Calculated properties

The reaction O-[C3H9Si]* + Hf(MeCp)2Me(OMe) → O-Hf(MeCp)2(OMe)* + [C3H9Si]Me (Hf(MeCp)2Me(OMe) = methoxo(methyl)bis(methylcyclopentadienyl)hafnium) at a full inhibitor layer of (dimethylamino)trimethylsilane (bound by SiMe3(NMe2) + H* → SiC3H9* + C2H7N; 2.8 per nm²) on amorphous SiO2 with 4.1 OH per nm² (1.45 nm² cell) was studied in r2SCAN+rVV10 (remark: not checked against measurements; from a constrained structure, not a true saddle; one patch of a glass that a learned potential made; the slab has a lower form), where its ETS − E(separated reactants) equals 3.06 eV and its barrier height measured from the adsorbed state equals 3.76 eV.